formula & system & method & shortest Ru–O separation, defect charge +4 [Å] & off-center distance of the Ru dopant, charge state +4 [Å] & shortest Ru–O separation, defect charge +2 [Å] & off-center distance of the Ru dopant, charge state +2 [Å] & shortest Ru–O separation, defect charge +1 [Å] & off-center distance of the Ru dopant, charge state +1 [Å] \\
\hline
rhombohedral barium metatitanate & $\mathrm{Ru_{Ba}}$ & r²SCAN & 1.61 & 1.07 & 1.91 & 1.01 & 1.90 & 1.01 \\